aqueous OH⁻ etching of the Si–Si bond in Si(OH)3-SiH2PH2, a cluster model of P-doped Si, 3 additional explicit H₂O, etchant at 1 mol L⁻¹, associative reaction path
functional: PBE0-D3(BJ)/SMD//B3LYP-D4
remark: this method missed its lab check; in ωB97M-V/SMD it lies below a neighboring minimum, so is no barrier from that side
Gibbs energy change from the separated reactants to transition state 2 (Si–Si bond scission) at 25 °C: 18.9 kJ/mol

Mn diffusion in bulk Cu
functional: RPBE+D4
remark: the same calculation in r2SCAN missed its lab check
activation enthalpy of diffusion, including any defect formation enthalpy: 2.46 eV

bixbyite yttrium sesquioxide, oxygen–oxygen complex (O_i–O_i), charge +1, spin 1/2, about C1 symmetry, nucleus: O with 4 Y at 2.27 to 2.32 Å, 2.68 Å from the atom with the most spin
functional: r2SCAN on HSE06 geometries
nuclear quadrupole coupling constant of ¹⁷O: -0.94 MHz
net spin within the atom's Voronoi cell: 0.046 electrons

H-covered Si(001)-2×1, strained by −1.5% in its plane, reaction H* + H* → H2(g) (recombinative desorption; both atoms leave one Si atom) with both atoms from the first of two neighbouring top atoms that aren't dimerised (SiH-H and SiH-H), 2.29 nm² cell
functional: HSE06-D3(BJ)//r2SCAN+rVV10
remark: r2SCAN+rVV10 missed its lab check on barriers; a higher saddle may lie on the way; includes a rearrangement after desorption
E_a,overall incl. desorption (largest energy increase from any state to a later one): 1.83 eV

monoclinic zirconium(IV) oxide (P2_1/c), cadmium on the zirconium site (CdZr), spin magnetic moments of 2 and 1 μB in charge states +2 and +1, respectively
functional: HSE06
remark: the same atoms are lower as another defect; the carrier changes its orbital on the way; the host also self-traps holes; from an extrapolated curve; such barriers missed their lab check, and real ones can be far lower
classical hole-capture energy barrier from the crossing of the configuration-coordinate curves, initial charge +1: 0.14 eV
Marcus barrier for hole capture in charge state +1: 0.14 eV

a single C adatom on W(211)
functional: RPBE
remark: the same calculation in r2SCAN+rVV10 missed its lab check on barriers
E_d (hopping, easiest direction): 0.670 eV
adatom migration barrier for hopping in the second most favourable direction: 0.930 eV

bare C54-phase TiSi2(001), Sn atom (bonded to 2 N, and to 2 Si of the surface) of intact adsorbed Sn(NMe2)4, 0.64 nm⁻² coverage
functional: r2SCAN+rVV10
remark: the thin slab distorts; the surface is metastable, as it has a lower form; partly dissociated, with a bond stretched by over 18%; at best metastable, as a reacted form is lower
d(Sn–N): 2.08 angstrom
Sn(adsorbate)-Si(surface) bond distance: 2.79 angstrom
height along the surface normal, measured from the adsorbate-free slab's topmost heavy atom: 2.3 angstrom

H2O* decomposition to OH* and H* on the (211) face of iridium carrying 1.6 acetylacetonate groups per square nanometer, 1.82 nm² cell, acac: acetylacetonate
functional: RPBE//rev-vdW-DF2
remark: the layer rearranges into a lower form than its reference; the layer has a lower arrangement that the search missed; counts from the reactant's rearranged layer; the top may be too high, as its layer is in a higher form than the reactant's; the search may have missed a lower arrangement of the layer
E_a from the adsorbed reactant: 1.05 eV

adsorbed Al adatom on a free-standing single puckered layer of SnS
functional: r2SCAN+rVV10 + spin-orbit coupling
remark: such values missed their lab check
double donor level (+2/+1) above E_v: 0.01 eV
double donor level (+2/+1) below E_c: 1.78 eV
charge-state transition energy E(+2/+1) on the absolute vacuum scale: -4.96 eV
transition level (+1/−1) above E_v: 1.36 eV
transition level (+1/−1) below E_c: 0.43 eV
charge-state transition energy E(+1/-1) on the absolute vacuum scale: -3.60 eV

Hf(N(CH3)2)2CpN adsorbed on Hf/N-terminated HfN(100)
functional: optB88-vdW//rev-vdW-DF2
remark: the same calculation in rev-vdW-DF2 missed its lab check
formation energy (reference phases: Hf(s), CH4(g), NH3(g), H2(g)): 3.70 eV

cubic SrTiO3 (Pm-3m) doped with H on 4.17% of the O sites (2.1×10²¹ cm⁻³), neutral dopants on a regular lattice, r2SCAN cell of the dopant-free crystal, SOC off
functional: r2SCAN
remark: not checked against measurements
Fermi level position with respect to the conduction band edge (E_F − E_c): 0.204 eV

single B atom inserted into amorphous Ti37Al27C36, in one cell, at the highest saddle of the easiest endless path, with nearby atoms Al 2.15, Ti 2.21, Al 2.28, Ti 2.29 Å away, without zero-point energy
functional: RPBE on rescaled r2SCAN geometries
remark: not checked against measurements; for H in metallic glasses such barriers are mostly above the measured ones; a learned potential made the glass
activation energy for B permeation per atom, with respect to α-rhombohedral B: 1.19 eV
E_a,diff: 2.06 eV

monoclinic hafnium(IV) oxide (P2_1/c), zirconium–aluminum complex (ZrHf–AlHf), charge 0, spin 1/2, about C1 symmetry, nucleus: Al with 6 O at 1.85 to 2.12 Å, part of the defect, 2.12 Å from the atom with the most spin
functional: PBEsol on HSE06 geometries
remark: a lower, rearranged state exists; the isotropic part lacks core polarization
isotropic hyperfine parameter a for ²⁷Al: -15.1 MHz
b(²⁷Al) = (A_∥ − A_iso)/2: 0.47 MHz

the aqueous cleavage of the Si-O bond of SiH(GeH3)2-OH (a cluster model of SiGe) by HF with H3O⁺, 3 further explicit waters, etchant at 1 mol/L, its parts already together, associative path
functional: PBE0-D3(BJ)/SMD//B3LYP-D4
remark: this method missed its lab check; the change with temperature is unreliable
log10 of the reaction rate per bond in 1/s from the Eyring equation at 80 °C with the preassociated etchant complex at 1 M: 4.4

rutile titanium(IV) oxide, gallium–gallium complex (GaTi–GaTi), charge -1, spin 1/2, about C2 symmetry, nucleus: O with 2 Ga at 2.04 Å and 1 Ti at 2.16 Å, with the most spin
functional: HSE06
remark: this charge is never the stable one
l = 1 component of the spin population in the atom's PAW sphere: 0.718 electrons

the Si adatom on Mo/Si-terminated C11b MoSi2(110), ideal cut
functional: r2SCAN
remark: not checked against measurements; this ideal face wouldn't be stable in equilibrium
ν_0 across [-110] from the Vineyard formula: 16 THz
absolute value of the imaginary vibrational frequency at the transition state, across [-110]: 4.5 THz

amorphous silicon nitride with excess silicon and 13 at.% incorporated H (SiN:H, simulated as Si52N56H16), reaction Si-H + H2 → Si-H + H2 of one molecule with one Si-H bond, at one 1.5 Å bond picked for a low transition state, with the attacked Si bonded to 1 H, 1 N and 2 Si, and the leaving H to 1 Si
functional: PBE0-D3(BJ) on r2SCAN+rVV10 geometries
remark: barely checked against measurements; the glass is a bond-switching model; probably about 0.2 eV too low, to judge by coupled cluster on molecules; a higher saddle may lie on the way
relative TS energy ΔE_TS (w.r.t. the gas-phase reactant and guest-free glass): 2.23 eV
ΔE‡ relative to the molecule's lowest minimum beside the bond: 1.03 eV

bare Ge(100) in the p(2×2) buckled-dimer reconstruction, C atom (bonded to 3 H and N; one of 6 alike) of intact adsorbed SiH(NMe2)3, 0.78 nm⁻² coverage
functional: HSE06 ΔSCF on r2SCAN+rVV10 geometries
remark: its lab check passed, but had no case like this
C 1s core ionization energy (relative to the vacuum level of the surface with no adsorbate, calibrated using one experimental peak): 292.13 eV

NO adsorbed on the (100) facet of NiAl with Al as the terminating layer
functional: optB88-vdW//rev-vdW-DF2
remark: the same calculation in rev-vdW-DF2 missed its lab check on binding energies
adsorption free energy in the harmonic approximation at 200 °C and 10 Pa: -2.88 eV
adsorption free energy in the harmonic approximation at 300 °C and 10 Pa: -2.62 eV
adsorption free energy in the harmonic approximation at 400 °C and 10 Pa: -2.36 eV

β-trisilicon tetranitride (P6_3/m), hafnium–germanium complex (HfSi–GeSi), charge -2, atom: Ge with 3 N at 1.93 to 2.06 Å, part of the defect
functional: HSE06 ΔSCF on r2SCAN geometries
remark: such values missed their lab check
Ge 2p BE shift referenced to the germanium-on-silicon defect with charge 0: -2.46 eV

elementary step cyclo[CH(SiCl)CHCHCHCH]* → cyclo[CH(Si)CHCHCHCH]* + Cl* on Si-terminated HfSi (210), axes b < c < a
functional: rev-vdW-DF2
r(Cl···Si) of the scissile bond in the transition structure: 2.58 angstrom
imaginary frequency of the transition state (magnitude, rigid slab): 32 cm-1
net QTAIM charge on the adsorbate in the transition state: -0.69 e
ZPE correction to E_a,fwd: 0.00 eV

amorphous gallium zinc oxide with an atomic Ga:Zn ratio of 2:1, Zn atom (bonded to 4 O; to 5 O without the defect; 2.83 Å from the defect) at an O vacancy holding two H (charge +2; as one H on metal and a hydroxyl; the missing O was bonded to 2 Ga and 1 Zn; nearest metals Ga at 1.7 Å, Zn at 2.0 Å, Ga at 2.5 Å, Zn at 2.9 Å and Ga at 3.1 Å)
functional: r2SCAN
remark: such values missed their lab check; a learned potential made the glass; includes a lasting rearrangement of the glass
QCC C_Q for Zn-67: 24.4 MHz
η (EFG): 0.32

zb-ZnO:Mn with Mn on 8.33% of cation sites, unstressed, disorder represented by a single Zn44Mn4O48 quasirandom cell
functional: HSE06 on r2SCAN+rVV10 geometries
remark: not checked against measurements; a structure has almost no gap, so the k-mesh may be too coarse
energy above the wurtzite phase: 23.0 meV per formula unit

alpha-quartz silicon(IV) oxide (P3_221), sulfur–arsenic complex (SO–AsSi), charge 0, spin 1/2, about C1 symmetry, nucleus: O with 2 Si at 1.61 Å, 6.27 Å from the atom with the most spin
functional: DD-PBE0 on HSE06 geometries
isotropic hyperfine interaction with the oxygen-17 nucleus: -4.97 MHz
anisotropic ¹⁷O hyperfine coupling constant b (A∥ = a + 2b): -1.39 MHz
nuclear quadrupole coupling constant of ¹⁷O: -5.23 MHz
net spin within the atom's Voronoi cell: 0.007 electrons

Mo(CH2CHCH2)4* dissociation into Mo(CH2CHCH2)3* and CH2CHCH2* on H-precovered Mo(110) (11.4 H/nm²), surface cell area 1.75 nm²
functional: harmonic transition-state theory on rev-vdW-DF2
remark: this method missed its lab check on clean surfaces' barriers; any barrier to entering the layer is left out; may be too fast, as any rise to the separated fragments isn't counted
log10 of the reactive uptake coefficient at 300 °C, excluding site blocking by the layer: 0.0

gaseous Ti(N(CH3)2)2(HCOO)Cl
functional: ωB97X-D3(BJ)
dipole moment: 3.70 D

rock-salt MgO:Y with 4 Y substituting for Mg and 2 Mg vacancies, 16 formula units, space group C2, fully optimized lattice, most stable atomic arrangement found
functional: HSE06 on r2SCAN+rVV10 geometries
remark: not checked against measurements
theoretical band-gap energy: 5.60 eV

amorphous indium gallium oxide with an atomic In:Ga ratio of 1:5, Ga atom (bonded to 4 O; 3.60 Å from the defect) at an O vacancy holding one H (charge -1; as H on metal; the missing O was bonded to 1 In and 2 Ga; nearest metals Ga at 1.8 Å, In at 2.1 Å, Ga at 2.1 Å, Ga at 3.4 Å and Ga at 3.6 Å)
functional: HSE06 on r2SCAN geometries
remark: such values missed their lab check; a learned potential made the glass; metals trap two of the electrons, and in HSE06 such forms are almost never as stable as charge +1
C_Q(⁷¹Ga): 23.8 MHz

K-substituted m-phase HfO2 (P21/c) with a K cation fraction of 6.25% and a compensating O-vacancy fraction of 4.69%, unstressed, disorder represented by a single Hf30K2O61 quasirandom cell
functional: r2SCAN+rVV10
average Bader charge of K: 0.81 e
average Bader charge of Hf: 2.71 e
average Bader charge of O: -1.36 e

single F atom bound to the Si-terminated tetragonal WSi2(112) slab already carrying 4.8 Cl adatoms per nm², surface cell area 1.24 nm²
functional: rev-vdW-DF2
remark: the surface itself rearranges; the layer rearranges into a higher form than its reference, and a lower one may exist
minimum adsorbate–surface F–Si distance: 1.60 angstrom

the aqueous cleavage of the Si-H bond of Si(SiH3)2F-H (a cluster model of silicon) by NH2O⁻, 3 further explicit waters, etchant at 1 mol/L, associative path
functional: LC-ωPBE-D3(BJ)/SMD//B3LYP-D4
remark: this method missed its lab check; the change with temperature is unreliable
per-bond log10 TST rate (rate in s⁻¹) for 1 M etchant at T = 80 °C: 0.8

shorted capacitor of monoclinic (P21/c) ZrO2 (001) between Ni(001) electrodes, 8 cation planes thick, clamped to the polar phase's lattice, twofold axis a along the polar phase's long axis, fcc Ni strained to fit the film, abrupt single-domain model, planes counted from an interface, mean of both sides
functional: r2SCAN+rVV10
remark: not checked against measurements
cation ⟨q_Bader⟩ in cation layer 1: 2.51 e
cation ⟨q_Bader⟩ in cation layer 2: 2.67 e
cation ⟨q_Bader⟩ in cation layer 3: 2.67 e
cation ⟨q_Bader⟩ in cation layer 4: 2.67 e